DFT-r2SCAN run on La2Pt2O7 (Fd-3m) finished: density = 8.85 g/cm^3, cohesion energy = 5.66 eV per atom
MPB, on r2SCAN+rVV10 with the gap of HSE06 run on Ba2CdS3 (Pnma) finished: lower wavelength bound of a waveguide's anomalous-dispersion regime = 735 nm
perturbation theory (r2SCAN) run on Cu4HfSe4 (P-43m), temperature: 600, bands: hse06, carriers: electrons, doping: 19 finished: electronic dielectric constant supplied to AMSET = 8.1
r2SCAN+rVV10 run on Hg4TeSe3 (Pmn21) finished: light transmittance τv of a layer of thickness 10 nm under daylight illumination = 51 %, plasmonic quality factor −ε1/ε2 at 633 nm = 0.00, reflectance at 633 nm = 31 %, reflectivity difference ΔR between polarisations at λ = 633 nm = 4 points
DFT-r2SCAN run on Mg5Ta3N8 (R-3m) finished: root mean square Fermi velocity = 5.31 10⁵ m/s, plasma energy along the a direction = 3.59 eV, b-axis plasma frequency = 3.59 eV, plasma frequency for light polarized along c = 2.69 eV
HSEsol run on Ag2CdGeTe4 (I-4) finished: calculated band gap = 0.83 eV
r2SCAN+rVV10 run on ZnCr2Te4 (Fd-3m) finished: largest atom-resolved magnetic moment = 3.11 μB, magnetization = 0.38 T, abs(P(EF)) = 63 %, E(lowest non-FM order) − E(FM) = 10 meV per magnetic atom
DFT-HSE06 run on LaTiSbO6 (P312) finished: calculated min. direct gap = 4.88 eV, calculated Eg (with SOC) = 4.74 eV, density = 5.51 g/cm^3, energy relative to competing phases = -13 meV/atom
DFT-r2SCAN run on Sc3P2S(103) surface (Immm) finished: work function φ = 3.40 eV
HSE06 with spin-orbit coupling where it matters, at 300 K run on spinel CdIn2O4 finished: density of states effective mass for electrons mde with the HSE06 hybrid functional = 0.23 m_e
r2SCAN+rVV10, from the optical spectrum run on Nb3Mo3AlSn (R3) finished: conduction-electron plasma energy = 1.98 eV
Boltzmann equation in the hybrid HSE06, with Sn's mass set to 91.2 run on nordenskiöldine (CaSn(BO3)2), temperature: 300, mass of: Sn, mass: 91.2 finished: κC/(κP + κC) at T = 300 K (phonon BTE, HSE06, mass substitution on one element) = 2.29 %, relative contribution of four-phonon processes to the scattering of heat-carrying modes at 300 K, from the HSE06 Boltzmann transport equation with the atomic mass of one element modified = 4.3 %, κL-weighted median phonon MFP at 300 K (HSE06 BTE, one element's atomic mass modified) = 42.5 nm, lattice thermal conductivity along the a axis at 300 K from the Boltzmann transport equation using HSE06, with the mass of one element altered = 13.19 W/(m K), lattice thermal conductivity along the b axis at 300 K from the Boltzmann transport equation in HSE06 with the atomic mass of one element changed = 13.19 W/(m K), lattice thermal conductivity along the c axis at 300 K (BTE, HSE06) with the atomic mass of one element altered = 7.56 W/(m K)
PBEsol+DMFT at 600 K with a fixed double counting run on Lu2Co12P7 (P-6), double counting: fixed, bands: pbesol, kelvin: 600 finished: sensitivity of the electrical resistivity to a factor-of-ten decrease in the assumed scattering rate = 37 %, S²σ (paramagnetic, DMFT, T = 600 K) = 2.9 μW/(cm K²), electronic contribution to the thermal conductivity of the paramagnetic phase at 600 K (DMFT) = 5.6 W/(m K)
isotropic Eliashberg theory in r2SCAN run on Zr6N2H (Pnnm) finished: isotropic Eliashberg Tc (r2SCAN) = 2.0 K
DFT-r2SCAN run on Sc5GeS5 (C2/m) finished: ρ(300 K) for 8 nm × 8 nm wire (r2SCAN, SOC-corrected where applicable) = 44.1 μΩ cm, Drude relaxation time at 300 K (r2SCAN, with any spin-orbit correction) = 21.5 fs, phonon-limited electrical resistivity at 77 K from the Ziman formula = 2.32 μΩ cm, plasma frequency (r2SCAN, with any SOC correction) = 2.95 eV, r2SCAN phonon-limited temperature coefficient of resistivity α at 300 K with any correction for spin-orbit coupling = 0.401 % per K, resistivity anisotropy ρ_max/ρ_min (r2SCAN, with any spin-orbit correction) = 1.27
DFT-r2SCAN run on ZrIrGe (Pnma) finished: formation energy from the elements = -0.97 eV per atom